crystal; symmetry; case; functional; remark; result
reaction HCOOH* → HCO* + OH* on Ru(10-15) precovered with 1.2 dmpd per nm²; -; 1.69 nm² cell, dmpd: 2,4-dimethylpentadienyl; rev-vdW-DF2; not checked against measurements; reaction energy E_rxn, non-interacting separate adsorbates -1.06 eV
monoclinic hafnium(IV) oxide; P21/c; (N_{O} + V_{O}) complex, 4-fold Hf-coordinated O site (mean distance 2.20 Å) and 4-fold Hf-coordinated O site (mean distance 2.20 Å), total magnetic moment 1 μB for q = 0 and 0 μB for q = -1, metastable configuration for q = 0; HISS; such values missed their lab check; "reorganization energy in charge state 0, from the optimized geometry of charge state -1 1.03 eV; SHR in charge state 0, from the geometry of charge state -1 30; ħΩ (charge 0, 0/-1 configuration coordinate) 28 meV; reorganization energy in charge state -1, from the optimized geometry of charge state 0 1.01 eV; SHR in charge state -1, from the geometry of charge state 0 29; ħΩ (charge -1, 0/-1 configuration coordinate) 28 meV"
surface reaction SiBr4_ads → SiBr3_ads + Br_ads on single-crystal Mo(111); -; -; harmonic transition-state theory on RPBE//rev-vdW-DF2; "it probably has a faster way to split; no saddle, as the path falls straight to the products; a reactant or product has no intact minimum; further bonds break past the saddle"; common logarithm of the rate constant of the back reaction in s⁻¹ per site, at 300 °C and unit coverages -17.7
Si–C bond scission in Si(CH3)(OH)2-CH3, a molecular model of low-k organosilicate glass, via acidic hydrolysis with H3O⁺ in water; -; 3 additional explicit water molecules, 1 M etchant, dissociative pathway; r2SCAN-D4/SMD//B3LYP-D4; "this method missed its lab check; probably too high, as the hydronium must stay beside the bond"; "free energy of the pre-reaction complex with respect to the isolated reactants at 25 °C 22.2 kJ/mol; Gibbs energy of the first transition state relative to the separated reactants (Si-C breaks and H transfer, 25 °C) 144.8 kJ/mol; intermediate-state free energy ΔG measured from the separate reactants at 25 °C (bond ruptured, nothing bound in its place) 97.7 kJ/mol; ΔGPC relative to isolated reactants (T = 25 °C) -59.8 kJ/mol"
hydrolytic breaking of the Si-Si bond by aqueous acid (H3O⁺) in silicon modeled as the cluster Si(SiH3)2F-SiH3; -; 3 additional explicit water molecules, 1 M etchant, associative mechanism; LC-ωPBE-D3(BJ)/SMD//B3LYP-D4; "this method missed its lab check; probably too high, as the hydronium must stay beside the bond"; "free energy of the pre-reaction complex with respect to the isolated reactants at 25 °C 36.8 kJ/mol; Gibbs free energy change from the separate reactants to transition state 2 (Si–Si bond rupture with 2 H transfers) at 25 °C 177.4 kJ/mol; ΔGPC relative to isolated reactants (T = 25 °C) -35.5 kJ/mol"
isolated Co adatom on one Cu layer pseudomorphic with Ir(111); -; -; transition-state theory on PBEsol with r2SCAN+rVV10's prefactor; "not checked against measurements; the added element's arrangement is assumed"; "single-path hopping rate in the most favourable direction at 25 °C 3.6e+10 s⁻¹; single-path hopping rate in the most favourable direction at 100 °C 8.4e+10 s⁻¹"
OH adsorbate on a clean amorphous Al2O3 substrate; -; 0.90 intact molecules per nm²; ωB97M-V//r2SCAN+rVV10; "not checked against measurements; one small patch, and a learned potential made the glass; a bond of the surface opens"; adsorption energy (negative if bound) -1.92 eV
gaseous GaCl2(NiPr2); -; name: dichloro(diisopropylamido)gallium; B2GP-PLYP-D3(BJ)//ωB97X-D3(BJ); "not checked against measurements; the ion is at best metastable"; first adiabatic ionization energy 7.89 eV
Ni2Al3; P-3m1; dissolved Rh, Δμi ≤ 0 and vacancy E_f ≥ 0 as the only bounds on the rich limits, no limits from other compounds; optB86b-vdW on r2SCAN geometries; "the same calculation in r2SCAN missed its lab check; this route is in doubt"; "activation energy for Al-vacancy-mediated diffusion at equilibrium under Ni-rich conditions, referenced to the most stable site 3.44 eV; equilibrium activation energy for diffusion by the Al vacancy mechanism, relative to its most stable site (Al-rich limit) 7.04 eV"
aluminium nitride; -; (Ti_{Al} + Y_{Al}) complex, charge -1, spin 1, about Cs symmetry, nucleus: Al with 4 N at 1.89 to 1.92 Å, 2.85 Å from the atom with the most spin; r2SCAN on HSE06 geometries; the isotropic part lacks core polarization; "²⁷Al isotropic hyperfine coupling constant 3.21 MHz; axial part b of the aluminum-27 hyperfine interaction (A∥ = A_iso + 2b) 0.53 MHz"
α-quartz SiO2(10-10) with 7.6 vicinal silanols per nm²; -; "etch step (*O)Si(OH)3 + H2O(g) → *OH + Si(OH)4(g) (H2O breaking the last Si-O back bond, with a neighbouring group of the surface as the proton's relay; once the site has reacted with 2 H2O), 1.31 nm² cell"; r2SCAN+rVV10; -; "E_HOMO of the reacted slab (E_vac = 0, any gas product removed) -8.55 eV; lowest unoccupied energy level of the slab relative to vacuum after the reaction step and removal of any gaseous product -2.22 eV; outward dipole difference per cell, μ_final − μ_initial, between the surfaces after and before the step, with any gaseous product desorbed -0.43 e Å"
amorphous In-Ga-Zn oxide (In:Ga:Zn = 3:2:1); -; "O atom (bonded to 3 In and 1 Ga; 2.84 Å from the defect) at interstitial H (charge -1; as a hydroxyl; nearest metals Ga at 2.4 Å, In at 2.5 Å, In at 2.8 Å, In at 3.0 Å and In at 3.6 Å)"; r2SCAN; "not checked against measurements; a learned potential made the glass; it may ionize in a larger cell; metals trap two of the electrons, and in HSE06 such forms are almost never as stable as charge +1; without the cell's charged background, about 0.2 eV higher per unit of positive charge; with the core hole its sign may differ"; "O 1s binding energy shift in the initial-state approximation, relative to the O mean in the pristine film -0.08 eV; initial-state chemical shift of the O 1s XPS binding energy from the same atom's defect-free value -0.12 eV"
Mg on Ga's site with added H near the interface of Al2O3 on GaN(0001); -; 6.2 Å into the GaN from interface 1, the Ga face, (0001), of GaN against Al2O3; HSE06; "one site in one model; not checked against measurements"; "binding energy of H referenced to interstitial H (5.1 Å into GaN), Fermi energy at the VBM of GaN, positive = bound 0.77 eV; binding energy (positive if bound) relative to interstitial H 5.1 Å into the GaN, Fermi level at mid-gap of GaN 0.86 eV; binding energy of H (positive for bound) referenced to the H interstitial 5.1 Å deep in GaN, EF at the conduction-band minimum of GaN 0.17 eV"
a shorted capacitor of polar (Pca21) Hf0.5Zr0.5O2 (111) between Rh(111) electrodes; -; 6 cation planes thick, ordered alloy, fcc Rh strained to fit the film, abrupt single-domain model, polarization counted from cubic fluorite, with 1/2 H added for each outermost cation at its top interface, polarized toward the top interface; TASK on r2SCAN+rVV10 geometries; not checked against measurements; ΔΦBn (top interface, vs. stoichiometric interface) 0.01 eV
Al2O3 film on a cation-terminated (001) In0.5Ga0.5As substrate; -; "Ga atom (bonded to 1 F at 1.79 Å, 1 O at 1.89 Å and 2 As at 2.45 to 2.54 Å; bonded to the added F; 0.6 Å into the In0.5Ga0.5As from the interface) at a Ga dangling bond (backed by two As and one O) with added F (charge 0; 0.1 Å into the In0.5Ga0.5As from the interface) in a stack"; HSE06; "one small model of the interface; the alloy is an ordered stand-in"; gallium partial atomic charge (IAO scheme, ground state) 0.77 e
C2O4²⁻ binding step [Ce(C2O4)2(H2O)4]⁻ + C2O4²⁻ ⇌ [Ce(C2O4)3(H2O)2]³⁻ + 2 H2O in water; -; ligand, in any protonation state: oxalate; r2SCAN-D4/SMD//B3LYP-D4 with no outer waters; "the same calculation in ωB97M-V/SMD missed its lab check; the method's mean absolute error on like measurements is 10.1 log units; Ce's f orbital was held fixed, which can move it by several kJ/mol"; binding constant expressed as log10 K at 25 °C 7.9